DFT results

In experiments on Cu3AsTe4 (phase not stated), the thermal conductivity is 5.9 W/(m K) (300 K). r2SCAN gives Cu3AsTe4 (space group I-42m) (remark: without scattering by electrons; metallic, and in good metals electrons carry most of the heat; the lattice part leaves out scattering by electrons, so may be too high) a κ_ph,a (300 K, r2SCAN BTE) of 6.55 W/(m K), a r2SCAN lattice thermal conductivity κ_L in the b direction at 300 K from the phonon Boltzmann equation of 6.55 W/(m K), a c-axis κ_lat at 300 K from first-principles Boltzmann transport (r²SCAN) of 5.20 W/(m K), an isotopically pure average lattice thermal conductivity at 300 K (r2SCAN, BTE) of 6.20 W/(m K) and a κ_L along the highest-κ direction at 300 K (r2SCAN, BTE) of 6.55 W/(m K).